{"formula": "Rb-microcline (AlRbSi3O8)", "xc": "r2SCAN+rVV10", "average volume per atom [A^3/atom]": 14}
{"formula": "Hf3Y5N8", "sg": "R-3m, No. 166", "case": "rich: N", "xc": "PBEsol", "E_surf for the lowest-energy termination of the most easily formed face in the N-rich limit [J/m²]": 1.23, "work function Φ for the most stable facet and termination at the N-rich limit [eV]": 1.71}
{"formula": "MgSe2O5 (magnesium diselenite)", "sg": "Pbcn, No. 60", "xc": "HSE06", "computed Eg [eV]": 4.4}
{"formula": "NbSmN2", "sg": "Pnma, No. 62", "xc": "r2SCAN", "remark": "4f moments left out", "total magnetic moment per atom [μ_B/atom]": 0.0}
{"formula": "Ga2Ca2O5", "sg": "Ima2, No. 46", "case": "(010) facet", "xc": "RPBE", "remark": "on (010), C next to Ga, H to Ga and O", "RPBE activation energy for CH4 dissociation from the gas phase [eV]": 1.298, "RPBE transition-state energy for CH4 dissociation [eV]": 1.30}
{"formula": "RuSc5", "sg": "C2/m, No. 12", "xc": "r2SCAN+rVV10", "area-weighted mean surface energy from the Wulff construction [J/m²]": 1.45, "proportion of the equilibrium particle surface occupied by the dominant facet type [%]": 15, "flatness of the Wulff construction": 1.15, "elongation of the equilibrium crystal shape": 1.12, "ECS sphericity": 0.95, "E_f of a 5 nm nanoparticle [eV atom⁻¹]": 0.038}
{"formula": "Zn2P2Se6 (zinc phosphorus triselenide)", "sg": "C2/m, No. 12", "xc": "HSE06", "computed minimum direct band gap [eV]": 2.55}
{"formula": "Al8Ca8O19", "sg": "Cm, No. 8", "case": "(110) facet", "xc": "r2SCAN", "specific surface energy [J/m²]": 1.5}
{"formula": "MgF2 (magnesium fluoride)", "sg": "Pa-3, No. 205", "xc": "r2SCAN+rVV10", "total magnetic moment per atom [μ_B/atom]": 0.0}
{"formula": "Co20Al3B6", "sg": "Fm-3m", "case": "(111) surface", "xc": "r2SCAN", "E_ads(H) from r2SCAN [eV]": -0.54, "energy of adsorption of CH3 (r²SCAN meta-GGA) [eV]": 0.39, "r2SCAN adsorption energy of H relative to that of CH3 [eV]": -0.93}
{"formula": "Sn2CdBeP4", "sg": "I-4, No. 82", "case": "start: r²SCAN", "xc": "GW (G₀W₀@r2SCAN)", "computed Eg [eV]": 1.7}
{"formula": "PtTe", "sg": "R-3m", "xc": "r2SCAN+D4", "modulus of rigidity (G) [GPa]": 28, "tensile modulus [GPa]": 74}